r2SCAN predicts that FeScGaAlN₄ in P3̄m1 has a formation energy of -1.0 eV per atom. r2SCAN gives VFeRuGe in F4̄3m a largest atomic moment of 2.24 μB, a magnetisation of 0.00 T, a size of the spin polarisation at Fermi level of 0.00 % and a lead of parallel spins over the best other order of -198 meV per magnetic atom. r2SCAN+U predicts that LiCuVF7 in C2/c (remark: the magnetic order is undecided) has a magnetic moment of 0.1 μB per atom. r2SCAN+rVV10 predicts that PtIn2GeS5 in C2/m has a calculated least direct gap of 1.13 eV. r2SCAN+U gives Fr₂BiCu₃F₁₁ in Cm a volume of 18 Å³ per atom. r2SCAN+rVV10 gives In₂SnO₄ in Pbca a calculated band gap of 1.4 eV. r2SCAN gives In2MoO5 in P21/c a density of 7.03 g/cm³, an energy above competing phases of 56 meV/atom, a cohesive energy of 4.97 eV/atom and a states at Fermi level of 0.07 per eV per atom. r2SCAN gives YCoGa in Pnma a density of 6.62 g/cm³, an energy above competing phases of 52 meV/atom, a cohesive energy of 4.35 eV/atom and a states at Fermi level of 0.59 per eV per atom. r2SCAN+U gives BaCuO₂ (barium cuprate) in Cmcm a formation energy of -1.9 eV per atom. PBEsol+DMFT at 600 K with a fixed double counting, paramagnetic gives Sc₂VN₃ in Immm (double counting: fixed, bands: pbesol, kelvin: 600) a paramagnet's gap by DMFT of 0.0 eV, a mass enhancement by DMFT of 1.97, an electronic heat capacity coefficient γ by DMFT, per formula unit of 14.4 mJ/(mol K²), a paramagnet's largest lasting local moment along one axis by DMFT of 0.89 μB and a largest instantaneous local moment along one axis by DMFT of 1.89 μB. r2SCAN predicts that Rb₂LuIrO₆ in Fm3̄m has a magnetic moment of 0.0 μB per atom. r2SCAN+rVV10 predicts that ScIn3S6 in P21/m has a formation energy of -1.1 eV per atom.